DFT results

DFT (r2SCAN) gives the hexagonal As1 In3 P2(10$\bar{1}$0) surface in P6$_{3}$mc (7.3 Å slab) an average nearest-neighbor distance ⟨d$_{NN}$⟩ of 2.528 Å, a slab thickness between the outermost nuclei of 5.564 Å and a shortest interatomic distance of 2.457 Å. DFT-PBEsol predicts that O substituting for F in KF in Pm-3m (1 in 16) has a cell spin magnetic moment of 0.999 μB and a highest spin magnetic moment among all atomic sites of 0.710 μB. DFT (LDA) predicts that the monoclinic calcium silver germanide CaAgGe$_{2}$(010) surface in P2$_{1}$/m (4.2 Å slab) has a DOS within ~0.2 eV of E$_{F}$ of 0.763 states/eV per atom. DFT-PBEsol predicts that a neutral In interstitial in Ca2AgIn8 in P4/mmm (44-atom cell, from the pure elements) (remark: doubtful) has a formation energy E$_{f}$ of 0.32 eV. DFT-PBEsol predicts that rhombohedral titanium vanadium oxide TiVO$_{3}$ in R3c (remark: not the ground state) has a magnetization M of 0.29 μB/atom. Stillinger-Weber (force field) gives rhombohedral Cd3 S1 Te3 Zn1 in R3m a G$_{VRH}$ of 22.87 GPa, an aggregate Young's modulus Y (VRH) of 59.47 GPa, a highest phonon frequency at q = 0 for the cell used in the calculation of 382.2 cm-1, a mixing enthalpy with respect to P$\bar{4}$3m Cd$_{4}$STe$_{3}$ and P$\bar{4}$3m Zn$_{4}$STe$_{3}$ of 9.205 meV/atom, a Poisson's ratio from the Hill-averaged bulk and shear moduli of 0.300 and a polycrystalline longitudinal elastic wave velocity v$_{l}$ of 3.766 km s⁻¹. DFT-PBEsol gives a neutral interstitial H atom in tetragonal La$_{2}$ScZn intermetallic in P4mm (relative to the pure elements, supercell of 32 atoms) a formation energy E$_{f}$ of -0.92 eV. DFT (r2SCAN) gives a Nb dopant on a Ti site (site 5 of 5) in tetragonal Ti$_{5}$Ga$_{11}$ intermetallic in P4mm (Nb doping level: 20%) a DOS within ~0.4 eV of E$_{F}$ of 0.364 states/eV per atom.